Simulation summary

Ag2 Cu1 Sb1 Se4 (No. 121) / r2SCAN / average DOS within approximately ±0.4 eV of the Fermi level 0.288 states/eV per atom
S8 Sn1 Ta2 Ti1 (No. 2) / rVV10 / average DOS within approximately ±0.4 eV of the Fermi level 0.408 states/eV per atom / Hill-averaged shear modulus G$_{H}$ 25.17 GPa / Young's modulus (Voigt–Reuss–Hill average) 61.50 GPa / ω$_{max}$(Γ) of the simulation cell 335.8 1/cm / ν$_{H}$ 0.222